Computed values

rev-vdW-DF2//r2SCAN+rVV10 gives the reaction MoO2Br2 → MoO2Br2* (in which the surface's Si-N bond parts) at a full inhibitor layer of acetylacetone (enol) (bound by Hacac + NH2* → C5H7O2* + NH3; 3.4 per nm²), less one molecule per cell, on a-Si₃N₄ with 4.3 NH₂/nm² and 4.3 NH/nm² (A = 1.16 nm² per cell) (remark: not checked against measurements; an unconfirmed saddle; its edge-sharing tetrahedra may be unusually reactive; one patch of a glass that a learned potential made; the slab has a lower form) a transition-state energy (relative to the separated reactants) of 1.14 eV, an activation barrier (from the adsorbed state) of 1.94 eV and a shift of the transition-state energy by the inhibitor (inhibited less uninhibited surface, each at its best site) of 1.30 eV.